| crystal | space group | functional | result |
|---|---|---|---|
| Na2TlAgF6 | R3 | r2SCAN shifted to the HSE06 gap | refractive index at long wavelengths 1.57; electronic permittivity 2.48; refractive index at 589 nm 1.61; birefringence at long wavelengths 0.000; birefringence at 589 nm 0.003; onset of direct absorption at 1 per μm 3.01 eV |
| tetragonal Cr1 Pd2 Rh5 | No. 139 | r2SCAN | resistivity times mean free path along worst axis 7.81 ×10⁻¹⁶ Ω m²; spin polarisation of current 28 % |
| monoclinic vanadium(III) oxyfluoride | No. 14 | r2SCAN+U | other spins edge below the valence band top 2.59 eV; other spins edge above the conduction band bottom 1.41 eV |
| tetragonal Re1 Ta6 Tc1 | No. 139 | r2SCAN | field gradient Vzz (Re) -10.2 ×10²¹ V/m²; field gradient's asymmetry (Re) 0.00; quadrupole coupling size (Re) 479 MHz; highest NQR line (Re) 144 MHz; field gradient Vzz (Tc) -3.48 ×10²¹ V/m²; field gradient's asymmetry (Tc) 0.00 |
| tetragonal K4 Ni1 O4 | No. 137 | HSE06 | sizes of the largest moments within atomic spheres (Ni) 2.06 μB; sizes of the largest moments within atomic spheres (O) 0.40 μB |
| tetragonal Ag1 Mg4 | No. 139 | r2SCAN | mean Bader basin volume (Mg) 16.6 Å³; mean Bader basin volume (Ag) 36.5 Å³ |
| trigonal Br6 Na2 U1 | No. 164 | r2SCAN+U shifted to the HSE06 gap | onset of direct absorption at 1 per μm 3.66 eV; calculated onset above band gap 0.75 eV; onset of direct absorption at 10 per μm 4.30 eV; direct absorption at 589 nm 0.00 per μm; efficiency of an ideal solar cell 0.5 μm thick by direct absorption 1.5 % |
| HfZr4Co5 | P4/mmm | r2SCAN | permittivity at 633 nm (ε1) 8.7; permittivity at 633 nm (ε2) 16 |